Computed values

| Crystal | Space group | Theory | Bulk modulus [GPa] |
|---|---|---|---|
| Ca7Sb3O2 | I4/mmm | HSE06 | 49 |